DFT results

monoclinic Cs$_{2}$LaBr$_{5}$ [P2$_{1}$/m] | HSE06 hybrid DFT | computed band gap 5.4 eV
rhombohedral TlLuS$_{2}$ [R$\bar{3}$m] | an optimally tuned hybrid (PBE-based) | tuned share of exact exchange at short range 26.1 % | spread of the Wannier function that it's tuned on 3.79 Å²
KHg2-type SrAl$_{2}$ | r2SCAN meta-GGA | volume 25 Å³ per atom
rhombohedral CsRbHg$_{3}$In [R3m] | r2SCAN meta-GGA | density 7.61 g/cm³ | energy above competing phases 71 meV/atom | cohesive energy 1.09 eV/atom | states at Fermi level 0.53 per eV per atom
NiP [P21/c] | DFT (PBE) | formation energy -0.4 eV per atom
monoclinic Eu$_{3}$(OH)F$_{5}$ [Cm] | r2SCAN meta-GGA (remark: the magnetic order is undecided) | largest atomic moment 6.76 μB | magnetisation 1.63 T | size of the spin polarisation at Fermi level 100 % | lead of parallel spins over the best other order 2 meV per magnetic atom
tetragonal CsCuCdS$_{2}$ [I$\bar{4}$m2] | r2SCAN meta-GGA | net magnetic moment 0.0 μB per atom
DyRh4Pb [P63mc, no. 186] | r2SCAN meta-GGA (remark: 4f moments left out) | net magnetic moment 0.0 μB per atom
orthorhombic V$_{2}$RhB$_{2}$ [Cmmm] | r2SCAN meta-GGA | bulk modulus 273 GPa
BaAl2Se4 [Cccm] | r2SCAN meta-GGA | net magnetic moment 0.0 μB per atom
monoclinic Ba$_{4}$Sr$_{2}$Ta$_{2}$O$_{11}$ [Cm] | HSE06 hybrid DFT | net magnetic moment 0.0 μB per atom
KZn2As2 [P-3m1, no. 164] | r2SCAN meta-GGA | bulk modulus 41 GPa